When a surface Al atom (bonded to H and 3 O; 0.6 Å above the adsorbate-free surface's top heavy atom) beside reacted trisilylamine (split into H8NSi3 (on Al and O) and H (on Al)) on clean α-Al2O3(0001) slab (0.73 nm⁻² coverage) is calculated with r2SCAN+rVV10 (remark: other products may be lower), the Al–H bond length is 1.58 Å, the distance from Al to its nearest bonded O neighbour is 1.75 Å and the max. Al-O bond distance is 1.90 Å.
We ran r2SCAN+rVV10 on an Al atom (bonded to H and N, and to 2 Ni of the surface) of intact adsorbed AlH3(NMe3) on bare NiAl(110) (coverage 1.08 per nm²) and found that its Al–H bond length is 1.60 Å, its Al–N bond length is 2.07 Å, its r(Al_ads–Ni_surf) is 2.41 Å and its Δz above the uppermost heavy atom of the adsorbate-free surface is 2.0 Å.
We ran RPBE at r2SCAN's lattice on an Al–H defect pair (Al(Ga)–H(i)) in wurtzite gallium nitride (defect charge -1, Cs point symmetry) and found that its Al–H bond length at the defect is 1.768 Å.